DFT results

Formula & Symmetry & System & Functional & Sulfur adsorption energy E$_{ads}$ at the HSE06-D4 level [eV] \\
\hline
(010) Cu$_{2}$ZnIn$_{2}$S$_{5}$ surface & No. 8 & slab: large & the study of adsorption in HSE06+D4 (starting from r2SCAN's structures) & 0.28 \\